DFT results

antifluorite Li2Se (Fm-3m), (110) surface, 12.8 Å film
functional: HSE06@PBE
valence band maximum below the vacuum level: 5.8 eV